First-principles data

r²SCAN predicts that hexagonal Tc7CN2 [P-6m2] has a formation enthalpy of -0.18 eV per atom.

r²SCAN gives BaAl4O7 [Pmn21] a formation enthalpy of -3.29 eV per atom.

r²SCAN gives rhombohedral SnPb2Zr4Hf2C4 [R3m] a formation enthalpy of -0.82 eV per atom.

r²SCAN predicts that tetragonal Pd2LaSb2 [P4/nmm] has a formation enthalpy of -0.95 eV per atom.

r²SCAN gives cubic AgCu4Hf [F-43m] a formation enthalpy of -0.15 eV per atom.

r²SCAN predicts that tetragonal Al14V [P42/mnm] has a formation enthalpy of 0.00 eV per atom.

r²SCAN predicts that tetragonal CaBaCsH3S [I4mm] has a formation enthalpy of -1.01 eV per atom.

HSE06 gives rhombohedral Sr4Ga6O14 [R3] a formation enthalpy of -2.25 eV per atom.